{"compound": "wurtzite GaN", "space_group": "P63mc", "system": "Mn on Ga's site next to Si on Ga's site, charge 0, spin 5/2, about Cs symmetry, nucleus: Ga with 4 N at 1.91 to 1.96 Å, 3.2 Å from the atom with the most spin, mean of 2 alike", "method": "PBEsol on HSE06 geometries", "⁶⁹Ga quadrupolar coupling constant CQ [MHz]": -9.75, "Voronoi spin population of the atom [electrons]": 0.013}
{"compound": "beta-gallia", "space_group": "C2/m, no. 12", "system": "Be-on-Ga substitution, charge 0, spin 1/2, on the Ga site with 4 O at a mean 1.84 Å, about Cs symmetry, nucleus: Ga with 6 O at 1.94 to 2.09 Å, 4.19 Å from the atom with the most spin, mean of 2 alike", "method": "PBEsol on HSE06 geometries", "⁶⁹Ga quadrupolar coupling constant CQ [MHz]": 8.91, "Voronoi spin population of the atom [electrons]": 0.000}